1. La-Pt-Al compound LaPt4Al3 [R-3m, #166], +2.25% (11-20) biaxial strain: DFT-PBEsol (remark: without LO-TO splitting) highest phonon wavenumber at q = 0 (without LO–TO splitting) 335 cm⁻¹
2. Ba-Pt compound Ba4Pt [P2/m, #10]: rev-vdW-DF2 (remark: without LO-TO splitting) highest phonon wavenumber at q = 0 (without LO–TO splitting) 107 cm⁻¹
3. Ag-Al compound Ag5Al [P4/mmm, #123]: HISS (remark: without LO-TO splitting) highest phonon wavenumber at q = 0 (without LO–TO splitting) 233 cm⁻¹
4. GaAl2N3 [I4/mmm]: PET-MAD-S 1.6 (machine-learned potential) (remark: without LO-TO splitting) highest phonon wavenumber at q = 0 (without LO–TO splitting) 717 cm⁻¹
5. TaTiN2 [P31m]: SevenNet-0 (machine-learned potential) (remark: without LO-TO splitting) highest phonon wavenumber at q = 0 (without LO–TO splitting) 616 cm⁻¹
6. S3 Sb6 Se2 Te4 [Cm, #8], at 3 GPa: r²SCAN+D3(BJ) (remark: without LO-TO splitting) highest phonon wavenumber at q = 0 (without LO–TO splitting) 257 cm⁻¹
7. indium gallium aluminum oxide (In2GaAlO6) [P-6m2, #187], +1.6% (0001) biaxial strain: DFT-r2SCAN (remark: without LO-TO splitting) highest phonon wavenumber at q = 0 (without LO–TO splitting) 754 cm⁻¹
8. titanium molybdenum tantalum silicide (TiMo2TaSi4) [Pmm2, #25], uniaxial strain ∥ [010]: -3%: PET-OMAD-S (machine-learned potential) (remark: without LO-TO splitting) highest phonon wavenumber at q = 0 (without LO–TO splitting) 451 cm⁻¹
9. NaLiZnSnSe4 [Pc]: DFT-r2SCAN (remark: without LO-TO splitting) highest phonon wavenumber at q = 0 (without LO–TO splitting) 326 cm⁻¹
10. Ag2 Ge1 Hg1 Te4 [I-4, #82], under biaxial strain of +1.5% in the (001) plane, other dimensions fixed: SG4 (remark: without LO-TO splitting) highest phonon wavenumber at q = 0 (without LO–TO splitting) 201 cm⁻¹
11. Br3 Cl1 Rb4 [Pm-3m, #221], uniaxial strain ∥ [110]: -1.2%: PBEsol+D3(BJ) (remark: without LO-TO splitting) highest phonon wavenumber at q = 0 (without LO–TO splitting) 116 cm⁻¹
12. Mg-Pt-Pd compound MgPtPd2 [P4/mmm, #123], +1% (001) biaxial strain: DFT-HSE06 (remark: without LO-TO splitting) highest phonon wavenumber at q = 0 (without LO–TO splitting) 255 cm⁻¹
13. Ca1 O8 Te1 Zr2 [Cmmm, #65], +3% (001) biaxial strain: HSEsol (remark: without LO-TO splitting) highest phonon wavenumber at q = 0 (without LO–TO splitting) 770 cm⁻¹
14. Pt3Ni2Au [P4/mmm]: DFT-HSE06 (remark: doubtful; without LO-TO splitting) highest phonon wavenumber at q = 0 (without LO–TO splitting) 249 cm⁻¹
15. cadmium zinc oxide (CdZn3O4) [R-3m, #166]: MACE-MPA-0+D3(BJ) (machine-learned potential) (remark: without LO-TO splitting) highest phonon wavenumber at q = 0 (without LO–TO splitting) 510 cm⁻¹
16. wurtzite magnesium selenide, -1% (0001) biaxial strain: DFT-PBEsol (remark: without LO-TO splitting) highest phonon wavenumber at q = 0 (without LO–TO splitting) 295 cm⁻¹